When La₂YPt (Pnma) is calculated with r²SCAN, the magnetisation is 0.037 T and the spin polarisation at Fermi level is 9 %.
We ran r²SCAN on Ni₆Cu₂Ga (P4₂/mnm) and found that its quadrupole coupling size (Ga) is 7.71 MHz and its highest NQR line (Ga) is 3.97 MHz.
We ran r²SCAN on YAu2Al (R-3m) and found that its states at Fermi level with spin-orbit coupling is 0.44 per eV per atom.
We ran r²SCAN on Sc3Ga4Ge2 (P-62m) and found that its mean Bader charge (Sc) is 1.45 e, its mean Bader charge (Ga) is -0.39 e and its mean Bader charge (Ge) is -1.41 e.